Task: estimate the PET-OMat-S (machine-learned potential) result for ZrNi2Si2 (space group I4/mmm) (-0.75% biaxial strain in the (110) plane).
Answer: lowest Γ-point phonon frequency excluding acoustic modes (imaginary reported as negative) 159.0 1/cm

Task: estimate the DFT-PBEsol result for IrNiCuAl (space group F-43m).
Answer: lowest Γ-point phonon frequency excluding acoustic modes (imaginary reported as negative) 169.6 1/cm

Task: estimate the DFT-PBEsol result for ZnAl2SeTe3 (space group P1) (-2.25% uniaxial strain along [001], other dimensions held).
Answer: lowest Γ-point phonon frequency excluding acoustic modes (imaginary reported as negative) 61.87 1/cm, ⟨ε∞⟩ 8.386 and directionally averaged long-wavelength refractive index 2.896

Q: What does PBEsol+U give for Ba2SnOS3 (space group Immm, No. 71)?
A: The lowest Γ-point phonon frequency excluding acoustic modes (imaginary reported as negative) is -68.37 1/cm.